Calculated properties

TlZrTe2 in P-3m1 by r2SCAN+rVV10 -> energy of formation -0.82 eV per atom
Cu2ZnSiSeS3 in P1 by r²SCAN -> energy of formation -0.63 eV per atom